DFT results

## barium titanium platinum oxide (Ba₄Ti₂PtO₁₀) [Cmce], neutral interstitial lithium atom, cell size N_atoms = 34
PBE results
calculated widest gap in the density of states around EF: 0.986 eV
calculated highest occupied to lowest unoccupied eigenvalue gap: 0.525 eV

## monoclinic WO3 [P21/c]
LDA results
calculated widest gap in the density of states around EF: 0.904 eV
calculated highest occupied to lowest unoccupied eigenvalue gap: 0.904 eV
experimental value: band gap = 2.8 eV (monoclinic)